Computed values

Within r2SCAN meta-GGA, SrNb₄O₁₁ (space group P6₃22, #182) is found to have a strongest Raman line of 144 cm-1, a strongest Raman line percent of area of 31, a strongest Raman line efficiency of 490 ×10⁻⁹ per cm per sr, a total Raman efficiency of 1600 ×10⁻⁹ per cm per sr and a mean electronic permittivity of 5.55. chalcopyrite BeGeN₂ was studied in r2SCAN meta-GGA, where its strongest Raman line equals 670 cm-1, its strongest Raman line percent of area equals 76, its strongest Raman line efficiency equals 510 ×10⁻⁹ per cm per sr, its total Raman efficiency equals 680 ×10⁻⁹ per cm per sr and its mean electronic permittivity equals 4.93. Within r2SCAN+rVV10 and r2SCAN, KHg2(SO3)Cl3 (space group Cmc21) is found to have a strongest Raman line of 207 cm-1, a strongest Raman line percent of area of 16, a strongest Raman line efficiency of 230 ×10⁻⁹ per cm per sr, a total Raman efficiency of 1500 ×10⁻⁹ per cm per sr and a mean electronic permittivity of 3.28. Ag₂PdP₂O₇ (space group C2/c, #15) was studied in r2SCAN meta-GGA, where its strongest Raman line equals 371 cm-1, its strongest Raman line percent of area equals 23, its strongest Raman line efficiency equals 1200 ×10⁻⁹ per cm per sr, its total Raman efficiency equals 5100 ×10⁻⁹ per cm per sr and its mean electronic permittivity equals 3.78. Within r2SCAN meta-GGA, 6H-Ba₃ZnSb₂O₉ is found to have a strongest Raman line of 754 cm-1, a strongest Raman line percent of area of 54, a strongest Raman line efficiency of 370 ×10⁻⁹ per cm per sr, a total Raman efficiency of 690 ×10⁻⁹ per cm per sr and a mean electronic permittivity of 3.96. Within r2SCAN meta-GGA, CaV₂O₆ (space group C2/c, #15) is found to have a strongest Raman line of 986 cm-1, a strongest Raman line percent of area of 33, a strongest Raman line efficiency of 280 ×10⁻⁹ per cm per sr, a total Raman efficiency of 850 ×10⁻⁹ per cm per sr and a mean electronic permittivity of 3.33. Cs3AlGe2O7 (space group C2/c) was studied in r2SCAN meta-GGA, where its strongest Raman line equals 816 cm-1, its strongest Raman line percent of area equals 15, its strongest Raman line efficiency equals 32 ×10⁻⁹ per cm per sr, its total Raman efficiency equals 210 ×10⁻⁹ per cm per sr and its mean electronic permittivity equals 2.71. Within r2SCAN meta-GGA, Rb₂LiVO₄ (space group Cmc2₁, #36) is found to have a strongest Raman line of 858 cm-1, a strongest Raman line percent of area of 30, a strongest Raman line efficiency of 75 ×10⁻⁹ per cm per sr, a total Raman efficiency of 250 ×10⁻⁹ per cm per sr and a mean electronic permittivity of 2.77. Na(CH4ON2)Cl·H2O (space group C2) was studied in r2SCAN+rVV10 and r2SCAN, where its strongest Raman line equals 64 cm-1, its strongest Raman line percent of area equals 25, its strongest Raman line efficiency equals 110 ×10⁻⁹ per cm per sr, its total Raman efficiency equals 460 ×10⁻⁹ per cm per sr and its mean electronic permittivity equals 2.31. Rb₂Se₃ (space group Cmc2₁, #36) was studied in r2SCAN+rVV10 and r2SCAN, where its strongest Raman line equals 246 cm-1, its strongest Raman line percent of area equals 44, its strongest Raman line efficiency equals 16000 ×10⁻⁹ per cm per sr, its total Raman efficiency equals 36000 ×10⁻⁹ per cm per sr and its mean electronic permittivity equals 5.08. Within r2SCAN meta-GGA, Sr₃YRhO₆ (space group R3̄c, #167) is found to have a strongest Raman line of 516 cm-1, a strongest Raman line percent of area of 22, a strongest Raman line efficiency of 92 ×10⁻⁹ per cm per sr, a total Raman efficiency of 410 ×10⁻⁹ per cm per sr and a mean electronic permittivity of 4.43. Within r2SCAN meta-GGA, Zn₂NCl (space group Pna2₁, #33) is found to have a strongest Raman line of 118 cm-1, a strongest Raman line percent of area of 24, a strongest Raman line efficiency of 150 ×10⁻⁹ per cm per sr, a total Raman efficiency of 630 ×10⁻⁹ per cm per sr and a mean electronic permittivity of 4.34. Within r2SCAN meta-GGA, Ca₄P₆N₁₂S (space group I4̄3m, #217) is found to have a strongest Raman line of 589 cm-1, a strongest Raman line percent of area of 26, a strongest Raman line efficiency of 37 ×10⁻⁹ per cm per sr, a total Raman efficiency of 140 ×10⁻⁹ per cm per sr and a mean electronic permittivity of 3.78. CsNO₂ (space group P3₁21, #152) was studied in r2SCAN meta-GGA, where its strongest Raman line equals 127 cm-1, its strongest Raman line percent of area equals 23, its strongest Raman line efficiency equals 96 ×10⁻⁹ per cm per sr, its total Raman efficiency equals 410 ×10⁻⁹ per cm per sr and its mean electronic permittivity equals 2.43. Within r2SCAN meta-GGA, B3 BeS is found to have a strongest Raman line of 564 cm-1, a strongest Raman line percent of area of 100, a strongest Raman line efficiency of 110 ×10⁻⁹ per cm per sr, a total Raman efficiency of 110 ×10⁻⁹ per cm per sr and a mean electronic permittivity of 4.94. Within r2SCAN meta-GGA, RhSbSe (space group P2₁3, #198) is found to have a strongest Raman line of 212 cm-1, a strongest Raman line percent of area of 30, a strongest Raman line efficiency of 6600 ×10⁻⁹ per cm per sr, a total Raman efficiency of 22000 ×10⁻⁹ per cm per sr and a mean electronic permittivity of 19.67. Within r2SCAN meta-GGA, baddeleyite (ZrO₂) is found to have a strongest Raman line of 467 cm-1, a strongest Raman line percent of area of 17, a strongest Raman line efficiency of 150 ×10⁻⁹ per cm per sr, a total Raman efficiency of 890 ×10⁻⁹ per cm per sr and a mean electronic permittivity of 4.85. Measurements on ZrO2 (phase not stated) find an electronic permittivity of 4.8 (refractive index squared). BaMo₂TeO₉ (space group P2₁, #4) was studied in r2SCAN meta-GGA, where its strongest Raman line equals 942 cm-1, its strongest Raman line percent of area equals 12, its strongest Raman line efficiency equals 380 ×10⁻⁹ per cm per sr, its total Raman efficiency equals 3200 ×10⁻⁹ per cm per sr and its mean electronic permittivity equals 4.34. Within r2SCAN meta-GGA, BaBiO₂(NO₃) (space group Cm, #8) is found to have a strongest Raman line of 158 cm-1, a strongest Raman line percent of area of 11, a strongest Raman line efficiency of 110 ×10⁻⁹ per cm per sr, a total Raman efficiency of 1000 ×10⁻⁹ per cm per sr and a mean electronic permittivity of 3.38. PtGeS (space group Pca21) was studied in r2SCAN meta-GGA, where its strongest Raman line equals 231 cm-1, its strongest Raman line percent of area equals 9, its strongest Raman line efficiency equals 800 ×10⁻⁹ per cm per sr, its total Raman efficiency equals 8500 ×10⁻⁹ per cm per sr and its mean electronic permittivity equals 15.80. Within r2SCAN meta-GGA, Na₅Dy₄Si₄O₁₆F (space group I4̄, #82) is found to have a strongest Raman line of 858 cm-1, a strongest Raman line percent of area of 27, a strongest Raman line efficiency of 29 ×10⁻⁹ per cm per sr, a total Raman efficiency of 110 ×10⁻⁹ per cm per sr and a mean electronic permittivity of 2.97. Within r2SCAN+rVV10 and r2SCAN, Ba₂SiTe₄ (space group P2₁/m, #11) is found to have a strongest Raman line of 159 cm-1, a strongest Raman line percent of area of 46, a strongest Raman line efficiency of 4200 ×10⁻⁹ per cm per sr, a total Raman efficiency of 9100 ×10⁻⁹ per cm per sr and a mean electronic permittivity of 6.48. Within r2SCAN+rVV10 and r2SCAN, BaSeS₂ (space group P4̄2₁m, #113) is found to have a strongest Raman line of 363 cm-1, a strongest Raman line percent of area of 40, a strongest Raman line efficiency of 4100 ×10⁻⁹ per cm per sr, a total Raman efficiency of 10000 ×10⁻⁹ per cm per sr and a mean electronic permittivity of 6.30. Within r2SCAN meta-GGA, BaTiOF4 (space group Pbcm) is found to have a strongest Raman line of 509 cm-1, a strongest Raman line percent of area of 17, a strongest Raman line efficiency of 62 ×10⁻⁹ per cm per sr, a total Raman efficiency of 360 ×10⁻⁹ per cm per sr and a mean electronic permittivity of 3.01. Within r2SCAN meta-GGA, Si₂(CN₂)N₂ (space group Aea2, #41) is found to have a strongest Raman line of 1626 cm-1, a strongest Raman line percent of area of 42, a strongest Raman line efficiency of 130 ×10⁻⁹ per cm per sr, a total Raman efficiency of 310 ×10⁻⁹ per cm per sr and a mean electronic permittivity of 3.34. Within r2SCAN+rVV10 and r2SCAN, ScSiTe₃ (space group P3̄1m, #162) is found to have a strongest Raman line of 148 cm-1, a strongest Raman line percent of area of 37, a strongest Raman line efficiency of 6600 ×10⁻⁹ per cm per sr, a total Raman efficiency of 18000 ×10⁻⁹ per cm per sr and a mean electronic permittivity of 9.35. Within r2SCAN meta-GGA, ZrTe (space group P-6m2) is found to have a strongest Raman line of 203 cm-1. Cd₂ZnTe₃ (space group Cc, #9) was studied in r2SCAN+rVV10 and r2SCAN, where its strongest Raman line equals 119 cm-1, its strongest Raman line percent of area equals 29, its strongest Raman line efficiency equals 160 ×10⁻⁹ per cm per sr, its total Raman efficiency equals 550 ×10⁻⁹ per cm per sr and its mean electronic permittivity equals 7.65. Within r2SCAN meta-GGA, Sr₇Zr(BO₃)₆ (space group R3̄, #148) is found to have a strongest Raman line of 283 cm-1, a strongest Raman line percent of area of 13, a strongest Raman line efficiency of 21 ×10⁻⁹ per cm per sr, a total Raman efficiency of 160 ×10⁻⁹ per cm per sr and a mean electronic permittivity of 3.00. Within r2SCAN+rVV10 and r2SCAN, WMo₃Se₂S₆ (space group P3m1, #156) is found to have a strongest Raman line of 248 cm-1, a strongest Raman line percent of area of 29, a strongest Raman line efficiency of 1500 ×10⁻⁹ per cm per sr, a total Raman efficiency of 5200 ×10⁻⁹ per cm per sr and a mean electronic permittivity of 11.84. Ag2GaAlO4 (space group P-3m1) was studied in r2SCAN meta-GGA, where its strongest Raman line equals 688 cm-1, its strongest Raman line percent of area equals 66, its strongest Raman line efficiency equals 270 ×10⁻⁹ per cm per sr, its total Raman efficiency equals 400 ×10⁻⁹ per cm per sr and its mean electronic permittivity equals 5.44. Within r2SCAN+rVV10 and r2SCAN, Cd4Te3Se (space group P-43m) is found to have a strongest Raman line of 132 cm-1, a strongest Raman line percent of area of 64, a strongest Raman line efficiency of 350 ×10⁻⁹ per cm per sr, a total Raman efficiency of 540 ×10⁻⁹ per cm per sr and a mean electronic permittivity of 7.32.